{"compound": "orthorhombic Pt4Ni2Fe", "space_group": "Immm", "method": "EAM (force field)", "speed of sound (shear waves, polycrystal) [km/s]": 1.851, "θ_D from elastic constants [K]": 264.1}
{"compound": "CdHgZn2Se4", "space_group": "Pm", "method": "r2SCAN", "speed of sound (shear waves, polycrystal) [km/s]": 1.847, "θ_D from elastic constants [K]": 209.2}
{"compound": "monoclinic SnCu3Sb", "space_group": "P21/m", "method": "r2SCAN", "speed of sound (shear waves, polycrystal) [km/s]": 1.534, "θ_D from elastic constants [K]": 201.3}
{"compound": "monoclinic Pt10TiZr", "space_group": "C2/m", "method": "EAM (force field)", "speed of sound (shear waves, polycrystal) [km/s]": 1.361, "θ_D from elastic constants [K]": 182.9}
{"compound": "K3RbCdP2", "space_group": "R3m", "method": "r2SCAN", "speed of sound (shear waves, polycrystal) [km/s]": 1.809, "θ_D from elastic constants [K]": 180.1}
{"compound": "monoclinic PtNi3Si4", "space_group": "Pm", "method": "PBEsol", "speed of sound (shear waves, polycrystal) [km/s]": 3.292, "θ_D from elastic constants [K]": 470.4}
{"compound": "monoclinic AuCuAg7", "space_group": "Cm", "method": "PET-OMat-S (machine-learned potential)", "speed of sound (shear waves, polycrystal) [km/s]": 1.455, "θ_D from elastic constants [K]": 189.5}
{"compound": "monoclinic Li3Cu2Au4", "space_group": "C2/m", "method": "PBEsol", "speed of sound (shear waves, polycrystal) [km/s]": 1.710, "θ_D from elastic constants [K]": 235.2}